Simulation summary

compound	symmetry	method	result
CuGaO2:Mg (N_Mg = 10^20.7 cm⁻³, T_growth = 1100 °C, anion share = 0.7, Cu share = 1)	-	r2SCAN	log10 of the holes per cm³ 20.29; log10 of the compensating charge per cm³ 15.79
HgBe2F6	C2/c, No. 15	r2SCAN+rVV10, averaged at 300 K	mean hole mass 9.93 mₑ
SrHfS3	Pm-3m, No. 221	DFT (r2SCAN)	density 4.94 g/cm³; energy above competing phases 148 meV/atom; cohesive energy 5.35 eV/atom
Si, doped with 10^20.3 cm⁻³ Ga, grown at 850 °C	-	HSE (25% exact exchange in Si, 33% in Ge)	acceptor level 0.0513 eV